Q: What does r2SCAN+rVV10 give for BaBS3 (P1)?
A: The atomic volume is 25.0 A^3/atom.

Q: What does HSE06+D3 give for Ag$_{2}$CdSSiTe$_{3}$ (No. 1)?
A: The calculated band gap E$_{g}$ is 1.78 eV.

Task: estimate the r²SCAN result for the (100) surface of SrSnGeO5 (C2/c).
Answer: valence band maximum below the vacuum level 6.54 eV

Task: estimate the Meep, on r2SCAN with the gap of HSE06 result for Ba2CdTeO6 (R-3).
Answer: extinction ratio of the wire-grid polarizer at 193 nm 6.8 dB and wire grid polariser transmission at 193 nm 65 %

Task: estimate the r²SCAN result for O$_{4}$Sc$_{2}$Sr (No. 63).
Answer: maximum directional lattice thermal conductivity at 600 K from the Boltzmann transport equation with r2SCAN 5.46 W m-1 K-1

Q: What does r²SCAN give for AlLa$_{2}$Te (No. 12)?
A: The ρ is 5.50 g/cm3, the energy above the lowest-energy combination of other phases is 189 meV per atom, the cohesive energy E$_{c}$ is 4.39 eV/atom and the density of states at the Fermi energy is 0.57 per eV per atom.

Task: estimate the r2SCAN with the gap of HSE06, with independent particles result for Ag$_{2}$O$_{4}$W (No. 58).
Answer: maximum principal long-wavelength index of refraction 2.24 and Wemple–DiDomenico oscillator energy 7.1 eV

Task: estimate the HSE06+D3 result for Ag$_{2}$GeSe$_{2}$Te (No. 36).
Answer: formation enthalpy -0.16 eV/atom